Crystal & Space group & Method & Result \\
\hline
TlMnNpS4 & P21/m & r2SCAN & Drude plasma energy ħΩ_p 0.56 eV; rms electron group velocity at E_F 1.49 ×10⁵ m/s; interconnect figure of merit ρλ 247 ×10⁻¹⁶ Ω m²; lowest plasma frequency ω_p 0.31 eV; maximum plasma frequency 0.74 eV; product of resistivity and electron mean free path along the most favourable axis 151 ×10⁻¹⁶ Ω m² \\
orthorhombic Nb2CaF11 & #72 & r2SCAN & Nb 4d electron count per atom (filled states) 2.3; mean energy of the filled niobium 4d states measured from the Fermi level -7.46 eV; F 2p electron count per atom (filled states) 5.5; mean energy of the filled fluorine 2p states measured from the Fermi level -6.72 eV \\
Rb2Te5 & C2/m & r2SCAN+rVV10 & EFG tensor eigenvalue V_zz for Rb -2.07 ×10²¹ V/m²; quadrupole asymmetry parameter for rubidium 0.33; magnitude of C_Q(Rb) 6.67 MHz; highest Rb NQR frequency 3.39 MHz \\
tetragonal Ca2TeF2 & #139 & r2SCAN & mean atomic volume 19.5 Å³/atom \\